Within r2SCAN, tetragonal GaZn3Cu4 (P4/mmm) is found to have an electrons per atom (filled shells, Cu 3d) of 9.8, a band centre from the Fermi level (filled shells, Cu 3d) of -3.62 eV, an electrons per atom (filled shells, Zn 3d) of 10, a band centre from the Fermi level (filled shells, Zn 3d) of -7.89 eV, an electrons per atom (filled shells, Ga 4s) of 1.4 and a band centre from the Fermi level (filled shells, Ga 4s) of -7.44 eV.

monoclinic Cr2O5P (C2/c) was studied in r²SCAN+U, where its electrons per atom (filled shells, Cr 3d) equals 4.2, its band centre from the valence band top (filled shells, Cr 3d) equals -3.01 eV, its electrons per atom (filled shells, P 3p) equals 1.0, its band centre from the valence band top (filled shells, P 3p) equals -8.28 eV, its electrons per atom (filled shells, O 2p) equals 5.1 and its band centre from the valence band top (filled shells, O 2p) equals -5.76 eV.

orthorhombic CuEuSmS3 (Pnma) was studied in r2SCAN, where its electrons per atom (filled shells, S 3p) equals 4.7 and its band centre from the valence band top (filled shells, S 3p) equals -4.16 eV.

Within r²SCAN+rVV10, rhombohedral Cu2RbSbBr6 (R-3) is found to have an electrons per atom (filled shells, Sb 5p) of 2.1, an electrons per atom (filled shells, Br 4p) of 5.5 and a band centre from the valence band top (filled shells, Br 4p) of -3.17 eV.

Within r2SCAN, orthorhombic GaIrCa (Pnma) is found to have an electrons per atom (filled shells, Ir 5d) of 8.4, a band centre from the Fermi level (filled shells, Ir 5d) of -2.36 eV, an electrons per atom (filled shells, Ga 4s) of 1.4, a band centre from the Fermi level (filled shells, Ga 4s) of -6.84 eV, an electrons per atom (filled shells, Ga 4p) of 2.3 and a band centre from the Fermi level (filled shells, Ga 4p) of -3.17 eV.

Within r2SCAN, CaRhGa6 (P4/mmm) is found to have an electrons per atom (filled shells, Rh 4d) of 8.4, a band centre from the Fermi level (filled shells, Rh 4d) of -2.73 eV, an electrons per atom (filled shells, Ga 4s) of 1.1, a band centre from the Fermi level (filled shells, Ga 4s) of -6.74 eV, an electrons per atom (filled shells, Ga 4p) of 2.2 and a band centre from the Fermi level (filled shells, Ga 4p) of -3.56 eV.

Within r²SCAN+U+rVV10, Cs4MnSbCl12 (P4/mmm) is found to have an electrons per atom (filled shells, Cs 5p) of 6.0, a band centre from the valence band top (filled shells, Cs 5p) of -7.08 eV, an electrons per atom (filled shells, Mn 3d) of 5.0, a band centre from the valence band top (filled shells, Mn 3d) of -3.92 eV, an electrons per atom (filled shells, Sb 5s) of 0.9 and a band centre from the valence band top (filled shells, Sb 5s) of -10.09 eV.

hexagonal FeAsO4 (P6422) was studied in r²SCAN+U, where its electrons per atom (filled shells, Fe 3d) equals 5.7, its band centre from the valence band top (filled shells, Fe 3d) equals -4.95 eV, its electrons per atom (filled shells, As 4s) equals 0.5, its band centre from the valence band top (filled shells, As 4s) equals -8.81 eV, its electrons per atom (filled shells, As 4p) equals 1.1 and its band centre from the valence band top (filled shells, As 4p) equals -4.56 eV.

Within r2SCAN, monoclinic Sc6PTe3S2 (C2/m) is found to have an electrons per atom (filled shells, Sc 3d) of 2.0, a band centre from the Fermi level (filled shells, Sc 3d) of -2.93 eV, an electrons per atom (filled shells, P 3p) of 4.0, a band centre from the Fermi level (filled shells, P 3p) of -3.78 eV, an electrons per atom (filled shells, Te 5s) of 1.7 and a band centre from the Fermi level (filled shells, Te 5s) of -12.32 eV.

Within r²SCAN+rVV10, orthorhombic BiO4N (Aem2) is found to have an electrons per atom (filled shells, O 2p) of 4.6 and a band centre from the valence band top (filled shells, O 2p) of -2.92 eV.

orthorhombic MnCrTi (Imma) was studied in r2SCAN, where its electrons per atom (filled shells, Ti 3d) equals 2.9, its band centre from the Fermi level (filled shells, Ti 3d) equals -1.67 eV, its electrons per atom (filled shells, Cr 3d) equals 5.3, its band centre from the Fermi level (filled shells, Cr 3d) equals -2.06 eV, its electrons per atom (filled shells, Mn 3d) equals 5.8 and its band centre from the Fermi level (filled shells, Mn 3d) equals -2.35 eV.

Within r2SCAN, tetragonal ZrNaCs2OF5 (I4mm) is found to have an electrons per atom (filled shells, Cs 5p) of 5.9, a band centre from the valence band top (filled shells, Cs 5p) of -5.95 eV, an electrons per atom (filled shells, Zr 4d) of 1.7, a band centre from the valence band top (filled shells, Zr 4d) of -2.79 eV, an electrons per atom (filled shells, O 2p) of 4.9 and a band centre from the valence band top (filled shells, O 2p) of -0.27 eV.

monoclinic GaAu8Sb2 (C2/m) was studied in r2SCAN, where its electrons per atom (filled shells, Sb 5s) equals 1.8, its band centre from the Fermi level (filled shells, Sb 5s) equals -9.48 eV, its electrons per atom (filled shells, Sb 5p) equals 3.3 and its band centre from the Fermi level (filled shells, Sb 5p) equals -3.73 eV.

orthorhombic Al10Ag2La (Fmmm) was studied in r2SCAN, where its electrons per atom (filled shells, La 5d) equals 2.4, its band centre from the Fermi level (filled shells, La 5d) equals -2.70 eV, its electrons per atom (filled shells, La 4f) equals 0.2, its band centre from the Fermi level (filled shells, La 4f) equals -1.06 eV, its electrons per atom (filled shells, Ag 4d) equals 9.7 and its band centre from the Fermi level (filled shells, Ag 4d) equals -6.32 eV.

Within r2SCAN, orthorhombic IrRuY2Ge2 (Pmc21) is found to have an electrons per atom (filled shells, Y 4d) of 2.1, a band centre from the Fermi level (filled shells, Y 4d) of -2.46 eV, an electrons per atom (filled shells, Ru 4d) of 7.5, a band centre from the Fermi level (filled shells, Ru 4d) of -2.08 eV, an electrons per atom (filled shells, Ir 5d) of 8.1 and a band centre from the Fermi level (filled shells, Ir 5d) of -2.82 eV.

tetragonal Al2V2Ti (P4/mbm) was studied in r2SCAN, where its electrons per atom (filled shells, Ti 3d) equals 2.8, its band centre from the Fermi level (filled shells, Ti 3d) equals -1.23 eV, its electrons per atom (filled shells, V 3d) equals 4.0, its band centre from the Fermi level (filled shells, V 3d) equals -1.31 eV, its electrons per atom (filled shells, Al 3p) equals 2.5 and its band centre from the Fermi level (filled shells, Al 3p) equals -2.72 eV.

trigonal PbK2F6 (P-3m1) was studied in r2SCAN, where its electrons per atom (filled shells, F 2p) equals 5.6 and its band centre from the valence band top (filled shells, F 2p) equals -0.86 eV.

monoclinic ScSi2 (C2/m) was studied in r2SCAN, where its electrons per atom (filled shells, Sc 3d) equals 2.1, its band centre from the Fermi level (filled shells, Sc 3d) equals -2.26 eV, its electrons per atom (filled shells, Si 3p) equals 3.0 and its band centre from the Fermi level (filled shells, Si 3p) equals -4.42 eV.

monoclinic Nb6O (C2/m) was studied in r2SCAN, where its electrons per atom (filled shells, Nb 4d) equals 4.1, its band centre from the Fermi level (filled shells, Nb 4d) equals -1.88 eV, its electrons per atom (filled shells, O 2p) equals 4.8 and its band centre from the Fermi level (filled shells, O 2p) equals -7.84 eV.

tetragonal Sn2CuPd9 (P4/mmm) was studied in r2SCAN, where its electrons per atom (filled shells, Pd 4d) equals 9.4, its band centre from the Fermi level (filled shells, Pd 4d) equals -2.66 eV, its electrons per atom (filled shells, Cu 3d) equals 9.8, its band centre from the Fermi level (filled shells, Cu 3d) equals -2.04 eV, its electrons per atom (filled shells, Sn 5s) equals 1.4 and its band centre from the Fermi level (filled shells, Sn 5s) equals -7.79 eV.

rhombohedral Zn2BO3Cl (R-3c) was studied in r2SCAN, where its electrons per atom (filled shells, Cl 3p) equals 5.7 and its band centre from the valence band top (filled shells, Cl 3p) equals -1.30 eV.

Within r2SCAN, orthorhombic Al3Pd4Ca2 (Cmce) is found to have an electrons per atom (filled shells, Pd 4d) of 9.4, a band centre from the Fermi level (filled shells, Pd 4d) of -3.55 eV, an electrons per atom (filled shells, Al 3p) of 2.3 and a band centre from the Fermi level (filled shells, Al 3p) of -2.99 eV.

Within r²SCAN+rVV10, orthorhombic PuAuBaTe3 (Cmcm) is found to have an electrons per atom (filled shells, Ba 5p) of 6.0, a band centre from the valence band top (filled shells, Ba 5p) of -14.02 eV, an electrons per atom (filled shells, Au 5d) of 9.8, a band centre from the valence band top (filled shells, Au 5d) of -4.50 eV, an electrons per atom (filled shells, Pu 6d) of 2.3 and an electrons per atom (filled shells, Pu 5f) of 5.4.

Within r²SCAN+U+rVV10, CrTiCl6 (C2/c) is found to have an electrons per atom (filled shells, Cr 3d) of 4.5, a band centre from the valence band top (filled shells, Cr 3d) of -3.32 eV, an electrons per atom (filled shells, Ti 3d) of 2.4, a band centre from the valence band top (filled shells, Ti 3d) of -2.59 eV, an electrons per atom (filled shells, Cl 3p) of 5.4 and a band centre from the valence band top (filled shells, Cl 3p) of -3.31 eV.